Q: What does r2SCAN give for a Si_C center in hexagonal Ti2AlC [#194] (remark: not checked against measurements)?
A: The E_sol(Si), μ_Si = E_bulk(Si), μ_C = E(diamond) is 3.82 eV.

Task: estimate the r2SCAN result for an Sb atom inserted into amorphous Si3N4 (charge state -1, E_F at midgap, averaged over the lowest-energy site of each cell) (remark: not checked against measurements; a learned potential made the glass; the guest binds to a flaw of the glass in some cells).
Answer: E_sol (ref. bulk Sb) 3.68 eV and solution energy relative to an isolated Sb atom 1.14 eV

Task: estimate the RPBE on rescaled r2SCAN geometries result for a F_i center in cubic WN [#221] (lowest-energy site, F kicks out N and occupies its site, F coordinated by 4 W and 1 N, host N displaced off-lattice, F referenced to gas-phase F2) (remark: not checked against measurements; the lowest interstitial has a host atom off its site, which may take a high barrier to reach; in the undisturbed crystal it would dissolve less, bind to vacancies much more strongly and perhaps move faster).
Answer: solution energy E_sol excluding zero-point energy -0.34 eV and dissolution energy with r2SCAN zero-point correction -0.30 eV

Task: estimate the r2SCAN result for H trapped at a vacancy of Sc in ScAl [Pm-3m] (H next to 2 Al and 3 Sc, including the vacancy's formation, H taken from H2 gas, removed Sc referred to the pure element) (remark: not checked against measurements).
Answer: solution energy E_sol excluding zero-point energy 1.39 eV and solution energy E_sol including zero-point energy 1.42 eV

Q: What does HSE06 on r2SCAN geometries give for an extra Na atom in organosilicate glass (SiCOH) with one methyl group to three Si (charge +1, Fermi level at mid-gap, mean over cells' lowest sites) (remark: not checked against measurements; the glass is a bond-switching model)?
A: The solution energy relative to an isolated Na atom is -2.62 eV.

Task: estimate the RPBE on r2SCAN geometries result for an Au_Ni center in cubic NiAl [#221] (remark: not checked against measurements).
Answer: dissolution energy of Au with elemental bulk Au and Ni as reference states 1.04 eV

Q: What does r2SCAN+rVV10 on rescaled r2SCAN geometries give for a Cl_i center in cubic TaC [#225] (most stable site, Cl takes a site of C and pushes that atom out, Cl next to 6 C and 6 Ta, host C displaced off the lattice sites, Cl taken from Cl2 gas) (remark: not checked against measurements; the small cell strains the interstitial, raising its energy)?
A: The solution energy E_sol excluding zero-point energy is 8.01 eV and the dissolution energy with r2SCAN zero-point correction is 8.05 eV.

Task: estimate the PBEsol on r2SCAN geometries result for Au on W's site in WSi2 [I4/mmm] (remark: not checked against measurements; may not be converged with the cell's size).
Answer: dissolution energy of Au with elemental bulk Au and W as reference states 3.73 eV